Computed values

compound  symmetry  system  functional  remark  result
LaRhP  P63/mmc  -  PBEsol  -  frequency of the lowest Γ-point optical mode (negative values denote imaginary frequencies) 34.93 cm⁻¹
Hf2SnS6  P-3m1  -  HSE06  -  calculated energy gap 1.88 eV
F6 Hg1 Mn1  C2/m, monoclinic  -  r2SCAN+rVV10  doubtful  reciprocal of the direction-averaged inverse hole effective mass 3.695 m_e
C1 Cl1 N1  Pmmn, orthorhombic  at 3 GPa  mBEEF  -  calculated energy gap 5.99 eV